[DFT-r2SCAN] YScO3 [Pnma], (100) surface, ending in 2 O over YO, from the bulk band edges: electron affinity χ = 1.3 eV
[DFT-HSE06] CaCoN(100) slab [P4₂/mmc], Ca₂N-terminated, with Co₂N beneath, from the bulk band edges: electron affinity χ = 2.8 eV
[DFT-HSE06] RbNiCl3 [P63/mmc], (10-10) surface, ending in Rb over Cl, from the bulk band edges: electron affinity χ = 2.4 eV
[DFT-HSE06] wakefieldite (yttrium vanadate), (101) surface, Y-terminated, with 2 O beneath, from the bulk band edges: electron affinity χ = 2.2 eV
[DFT-HSE06] potassium barium orthophosphate(101) slab [Pnma], terminated by 2 O, with K beneath, from the bulk band edges: electron affinity χ = -0.2 eV
[DFT-r2SCAN] AuGeP(110) slab [C2], Ge-terminated, with Au beneath, from the bulk band edges: electron affinity χ = 4.2 eV
[DFT-r2SCAN] YAP (yttrium monoaluminate), (001) surface, terminated by 2 O, with O beneath, from the bulk band edges: electron affinity χ = 0.6 eV
[DFT-r2SCAN] AgZn₂GaSe₄(001) slab [I-42m], terminated by a half layer of Zn, with 2 Se beneath, from the bulk band edges: electron affinity χ = 4.2 eV
[r2SCAN+rVV10] C₂₄H₁₈CuN₂O₈(101) slab [P-1], terminated by OH (out of OH₂), with C₂OH (out of C₃OH), C₅O₂H₃ (out of C₅O₂NH₄) and Cu beneath, from the bulk band edges: electron affinity χ = 4.6 eV
[DFT-HSE06] thallous arsenate(13-40) slab [P6₃], terminated by a half layer of Tl₂O₂, with 2 Tl, AsO₃, a half layer of Tl₂O₂ and 2 Tl beneath, from the bulk band edges: electron affinity χ = 2.4 eV
[DFT-HSE06] BaCuSi₂P₃(010) slab [P2₁/m], BaCuP-terminated, with SiP beneath, from the bulk band edges: electron affinity χ = 2.8 eV
[DFT-r2SCAN] SrMgSi₂P₄(110) slab [I-4], P-terminated, with SrSi beneath, from the bulk band edges: electron affinity χ = 2.4 eV